[Meep, on r2SCAN+U with the gap of HSE06] Bi3WO7 [C2]: wire-grid extinction ratio at 365 nm = 7.6 dB, wire-grid transmittance at 365 nm = 84 %
[anisotropic Eliashberg theory in r2SCAN] Pr3Pt4 [R-3]: superconducting temperature by anisotropic Eliashberg theory in r2SCAN = 0.1 K
[r2SCAN] HoTi2Ga4 [I4/mmm]: shear modulus = 64 GPa, Young's modulus = 158 GPa
[Boltzmann equation in the hybrid HSE06, with S's mass set to 16] ordered ZnSe0.75S0.25 [P-43m], temperature: 300, grain: 20, mass of: S, mass: 16.0: share of the lattice thermal conductivity that is tunnelling between modes at 300 K by the Boltzmann equation in HSE06, with one element's mass changed = 1.75 %, share of the heat-carrying phonons' scattering that is by four-phonon collisions at 300 K by the Boltzmann equation in HSE06, with one element's mass changed = 14.7 %, free path beyond which half of the heat is carried at 300 K by the Boltzmann equation in HSE06, with one element's mass changed = 171.0 nm, lattice thermal conductivity along a at 300 K by the Boltzmann equation in HSE06, with one element's mass changed = 16.32 W/(m K), lattice thermal conductivity along b at 300 K by the Boltzmann equation in HSE06, with one element's mass changed = 16.32 W/(m K), lattice thermal conductivity along c at 300 K by the Boltzmann equation in HSE06, with one element's mass changed = 16.32 W/(m K)
[r2SCAN, harmonic] Hf2TiO6 [Pbcn]: lowest optical phonon at Γ (negative if imaginary) by r2SCAN = 63 cm⁻¹, highest phonon at Γ without the LO shift by r2SCAN = 820 cm⁻¹, lowest phonon among the waves that double the cell (negative if imaginary) by r2SCAN = 37 cm⁻¹, most imaginary phonon (negative, or 0 if there is none) by r2SCAN = 0 cm⁻¹, top of the phonon spectrum by r2SCAN = 822 cm⁻¹, mean phonon frequency by r2SCAN = 369 cm⁻¹
[r2SCAN] Sc2TiN3 [P-3m1]: net moment = 0.00 μB per atom
[r2SCAN] CoB [Pnma]: net moment = 0.00 μB per atom
[r2SCAN] K2HgSnSe4 [I-42m], (211) surface: surface energy = 0.34 J/m²